P for Si in plane 2 (site 1, with 4 Si as neighbours) at a contact of amorphous Ti0.50Si0.50 on Si, sample 1 by HSE06 + spin-orbit coupling → segregation energy from the bulk -0.71 eV, shift of the electron barrier -0.186 eV
amorphous Ti$_{0.50}$(Si,Ge)0.50 contact to Si$_{0.5}$Ge$_{0.5}$ (sample 11) with one Ge atom in the film (site 3, coordinated to 1 Ti and 3 Ge) replaced by P by r2SCAN (VASP, unrelaxed, k points: 4) → segregation energy from the bulk -0.87 eV, shift of the electron barrier -0.110 eV
Si$_{0.5}$Ge$_{0.5}$/amorphous Ti$_{0.33}$(Si,Ge)0.67 interface (sample 4) with Se in place of Si at site 1 of layer 5 (neighboring atoms: 1 Ge and 3 Si) by r2SCAN (VASP, unrelaxed, k points: 4) → segregation energy from the bulk -0.32 eV, shift of the electron barrier -0.562 eV
sample 23 of silicon contacted by amorphous Ti$_{0.50}$Si$_{0.50}$ with the Si atom at site 1 of plane 1 (adjacent to 1 Ti and 4 Si) replaced by B by HSE06 + spin-orbit coupling → segregation energy from the bulk -0.89 eV, shift of the electron barrier 0.214 eV